First-principles data

[AK13] CsScS₂ (R3̄m, rhombohedral): computed energy band gap = 2.8 eV
[HSE06] CuPdNi₂Al₂ (Amm2, orthorhombic): computed energy band gap = 0.0 eV
[r²SCAN0] La5AgS8 (I-4), +1.6% biaxial strain in the (100) plane: computed energy band gap = 3.4 eV
[LDA] InGa2Al3P6 (R3): computed energy band gap = 1.4 eV
[HSE06+D3] C₅H₄N₂O₃S₂ (P1̄, triclinic): computed energy band gap = 3.3 eV
[r2SCAN] RbCrTe2 (C2/c): computed energy band gap = 0.4 eV
[HSE06] MnAlB (C2/m, monoclinic), +3.6% biaxial strain in the (001) plane, other dimensions held: computed energy band gap = 0.7 eV
[vdW-DF2] TiS2 (P63/mmc) (remark: doubtful: so small a gap may close between the k-points): computed energy band gap = 0.1 eV; vs measured: TiS2 (P-3m1): band gap = 0.2 eV (approximate, degenerate semiconductor)
[PBEsol] Ag₂CuAl₉ (C2/m, monoclinic): computed energy band gap = 0.0 eV
[HISS+SOC] SrSb₄O₆Br₂ (I4/mmm, tetragonal), +1.5% biaxial strain in the (001) plane, other dimensions held: computed energy band gap = 1.3 eV
[SOGGA11] YScTi₄Co₂ (Pm, monoclinic), at 5 GPa: computed energy band gap = 0.0 eV
[HSE06] PbMgSn₂Se₄ (Cmmm, orthorhombic): computed energy band gap = 0.0 eV
[sX-LDA] Ra₂SrAl₂As₄ (C2/m, monoclinic): computed energy band gap = 0.5 eV
[HSE06] Sr₂GeO₄ (Cmce, orthorhombic), on the lattice of Sr2SnO4: computed energy band gap = 3.6 eV
[LDA] SiO2 (Fd-3m): computed energy band gap = 5.3 eV; vs measured: SiO2 (amorphous, fused silica): band gap = 9.0 eV (298 K)
[HISS+SOC] Sc₄SiSe₂S (Fmmm, orthorhombic): computed energy band gap = 0.0 eV
[HSE06] RbCaLuF₆ (P6̄, hexagonal): computed energy band gap = 9.5 eV
[HSE06] Ga₂AlNAs₂ (P3̄m1, trigonal): computed energy band gap = 0.0 eV
[TM] Ti₃Mo₅ (Im3̄m, cubic): computed energy band gap = 0.0 eV
[HSE06+D3(BJ)] In₂Te₃ (Imm2, orthorhombic): computed energy band gap = 0.9 eV; vs measured: In2Te3 (F-43m): band gap = 1.2 eV
[HLE16] SiP₂O₆F₂ (P3̄, trigonal): computed energy band gap = 7.2 eV
[OFR2] Sr₂Cu₂Al (R3̄m, rhombohedral), +1.2% biaxial strain in the (0001) plane: computed energy band gap = 0.0 eV
[HSE06+D3] Al2ClBr5 (Pm): computed energy band gap = 5.1 eV
[r2SCAN] La₂Ir₃CdSi₄ (P4̄m2, tetragonal), at 1.5 GPa: computed energy band gap = 0.0 eV